NiB [I41/amd], (101) surface, ending in Ni over B and Ni | DFT-r2SCAN | γ_surf 2.4 J/m2
cubic barium difluoride [Fm-3m], (110) slab, outermost layer BaF2, subsurface BaF2, from the bulk band edges | DFT-r2SCAN | conduction band minimum below the vacuum level -0.3 eV
tetragonal As2Eu4O [I4/mmm], (101) slab, outermost layer a half-occupied layer of EuO, subsurface Eu | r2SCAN+rVV10 | work function φ 2.4 eV
rhombohedral B6O18Sr7Zr [R-3], N-on-O substitution, on the 18f position with (x, y, z) = (0.04, 0.16, 0.38) | DD-RSH-CAM | (+1/0) CTL above the VBM 1.98 eV | (+1/0) CTL below the CBM 6.10 eV | (0/−1) CTL above the VBM 3.87 eV | (0/−1) CTL below the CBM 4.20 eV
cubic As8Ga7In [F-43m], As-on-In antisite | r2SCAN with HSE06 band edges (remark: further charges may be stable) | ZPL position for electron capture by a center of charge +2 0.62 eV | Franck-Condon shift d_FC for capture of an electron by a center of charge +2 0.18 eV | avg. phonon energy (e⁻ capture at q = +2) 22 meV | lower bound on the electron–phonon coupling strength (Huang–Rhys S) for electron capture at defect charge +2 8.2 | classical electron capture barrier for charge state +2 0.27 eV | vertical emission energy for radiative electron capture by the +2 state 0.44 eV
monoclinic Bi2O10Te2W [C2/c], interstitial O, at the defect's most favorable μ limit | r2SCAN+rVV10 with HSE06 band edges (remark: further charges may be stable) | defect formation energy at mid-gap 1.34 eV
monoclinic Al4W [Cm], (001) slab, outermost layer Al, subsurface W and, on the other side, outermost layer 2 Al, subsurface 2 Al | DFT-r2SCAN | surface energy averaged over both terminations 1.85 J/m2 | half the trace of the mean surface stress tensor (tensile positive) 0.9 N/m
GeS2 [I-42d], Ge vacancy | DFT-HSE06 (remark: further charges may be stable) | (+2/0) CTL above the VBM 0.86 eV | (+2/0) CTL below the CBM 2.84 eV | (0/−2) CTL above the VBM 2.50 eV | (0/−2) CTL below the CBM 1.20 eV
anapaite (Ca2Fe(PO4)2·4H2O), (011) slab, outermost layer CaH, subsurface 2 O, from the bulk band edges | DFT-HSE06 | valence band maximum below the vacuum level 4.0 eV
Sr6SnO8 [Fm-3m], interstitial Sr, in the growth that favours it most | r2SCAN with HSE06 band edges (remark: further charges may be stable) | defect formation energy at mid-gap -1.27 eV
rhombohedral AsBi3Te6 [R3m], Te monovacancy, 3a site at (0, 0, 0.7) | DFT-HSE06 (remark: further charges may be stable) | (+2/0) CTL above the VBM 0.55 eV | (+2/0) CTL below the CBM 0.09 eV
BaRh2Ge2 [I4/mmm], neutral Rh vacancy, Rh-rich | DFT-r2SCAN | defect formation enthalpy ΔH_f 1.9 eV